Computed values

Within DFT (r2SCAN), the C_Si–C_Si center in 3C-carborundum (lowest-energy configuration for each charge state) (remark: one charge would lose its carrier to a band; not checked against measurements) is found to have a transition level above valence band (+2/+1) of -0.21 eV, a pressure coefficient of the transition level's height above the valence band (+2/+1) of -6 meV/GPa and a pressure coefficient of the transition level's depth below the conduction band (+2/+1) of 4 meV/GPa.
Within hybrid DFT (HSE06), the point defect Cu_Zr in hafnium zirconate (HfZrO4) in Cmmm (remark: less sure for a partly filled d or f shell; a charge may not be stable; the carriers may be the host's own; the host's gap may be too narrow; this method missed its lab check) is found to have a transition level above valence band (+3/+2) of 0.18 eV and a transition level below conduction band (+3/+2) of 5.17 eV.
The V_O–Sr_Hf center in monoclinic hafnium dioxide (3-coordinate O site, mean O–Hf bond length 2.08 Å, spin-only moments 1 μB (charge +1) and 0 μB (charge 0)) was studied in DFT (r2SCAN) (remark: one charge is never the lowest (negative U); one charge would lose its carrier to a band; the host itself traps this carrier about as well; this method missed its lab check), where its transition level above valence band (+1/0) equals -0.08 eV and its transition level below conduction band (+1/0) equals 4.67 eV.